First-principles data

According to DFT-PBEsol, PbGaYSi (P4/mmm) has a bulk modulus K of 66 GPa.

According to MACE-MPA-0 (machine-learned potential), BiAu$_{2}$Ba$_{4}$P (Pmmm) has a bulk modulus K of 26 GPa.

At the SevenNet-0 (machine-learned potential) level, InFe$_{3}$ (P6$_{3}$/mmc) shows a bulk modulus K of 98 GPa.

According to DFT-PBEsol, PbY$_{4}$PTe$_{2}$ (Imma) has a bulk modulus K of 69 GPa.

At the DFT-PBEsol level, InAuSr (Pnma) shows a bulk modulus K of 57 GPa.

At the DFT-HSE06 level, La$_{2}$Mg$_{2}$Sb$_{2}$As (I4/mmm) shows a bulk modulus K of 54 GPa.

At the DFT-r2SCAN level, Mo$_{2}$W$_{3}$Ta$_{2}$ (R-3m) shows a bulk modulus K of 274 GPa.

At the DFT-PBEsol level, Ga$_{2}$Ni$_{4}$LuLa (P-6m2) shows a bulk modulus K of 100 GPa.

At the SevenNet-0 (machine-learned potential) level, CuPd$_{5}$ (P-6m2) shows a bulk modulus K of 159 GPa.

At the MACE-MPA-0 (machine-learned potential) level, AgBa$_{2}$B$_{2}$S$_{6}$ (C2/m) shows a bulk modulus K of 34 GPa.

At the SevenNet-0 (machine-learned potential) level, FeAcO$_{6}$Br (P312) shows a bulk modulus K of 99 GPa.

At the PET-OMat-S+D3(BJ) (machine-learned potential) level, GaCuMgTe$_{3}$ (Cm) shows a bulk modulus K of 48 GPa.

According to PET-OMAD-S+D3(BJ) (machine-learned potential), GaHgBr$_{4}$ (P-1) has a bulk modulus K of 15 GPa.

According to MACE-MPA-0 (machine-learned potential), LaHfPO6 (P312) has a bulk modulus K of 138 GPa.

At the PET-OMat-S (machine-learned potential) level, RhCoCuF$_{6}$ (P312) shows a bulk modulus K of 64 GPa.

At the r2SCAN+D3(BJ) level, SiSb (R3m) shows a bulk modulus K of 30 GPa.

At the DFT-r2SCAN level, UGe$_{3}$ (Pm-3m) shows a bulk modulus K of 116 GPa.

According to DFT-r2SCAN, ZnCdMgSe$_{3}$ (Imm2) has a bulk modulus K of 55 GPa.

At the DFT-PBEsol level, HfLi$_{2}$K$_{2}$Te$_{4}$ (C2/m) shows a bulk modulus K of 26 GPa.

According to DFT-r2SCAN, Ga$_{2}$AlCo$_{2}$ (P-3m1) (lattice parameters set to Co$_{2}$AlSi$_{2}$ values) has a bulk modulus K of 238 GPa.

At the DFT-PBEsol level, Ba2BiAsO6 (R-3) (on the lattice of Ba2BiSbO6) shows a bulk modulus K of 92 GPa.

According to MACE-MPA-0 (machine-learned potential), Fe$_{4}$Hf$_{5}$Ge (P4/mmm) (remark: doubtful: the cell is unstable against strain in DFT) has a bulk modulus K of 121 GPa.

At the DFT-r2SCAN level, elemental tin (Sn) (P4$_{3}$2$_{1}$2) shows a bulk modulus K of 37 GPa. As measured, Sn (I41/amd) has a bulk modulus of 55 GPa (298 K).

According to DFT (LDA), niobium(II) sulfide (NbS) (I4$_{1}$md) has a bulk modulus K of 209 GPa.

At the PET-OMat-S (machine-learned potential) level, Ni$_{6}$HfGe$_{6}$ (P6/mmm) shows a bulk modulus K of 145 GPa.

At the DFT-r2SCAN level, Al$_{10}$WTa (P312) shows a bulk modulus K of 131 GPa.

At the DFT-r2SCAN level, GaMoTi$_{4}$ (P4/mcc) shows a bulk modulus K of 130 GPa.

At the DFT-HSE06 level, RhTa (P2$_{1}$/m) shows a bulk modulus K of 251 GPa.

At the DFT-HSE06 level, AgTiGe$_{2}$ (P4/nmm) (lattice parameters set to HfAgGe$_{2}$ values) shows a bulk modulus K of 79 GPa.

At the MACE-MPA-0 (machine-learned potential) level, Nb$_{2}$Co$_{2}$GeTi (Pmc2$_{1}$) shows a bulk modulus K of 182 GPa.

According to PET-MAD-S 1.6 (machine-learned potential), Mg$_{2}$CdTi (P4/mmm) has a bulk modulus K of 63 GPa.

At the PET-MAD-S 1.6 (machine-learned potential) level, ruthenium monophosphide (RuP) (Immm) shows a bulk modulus K of 229 GPa.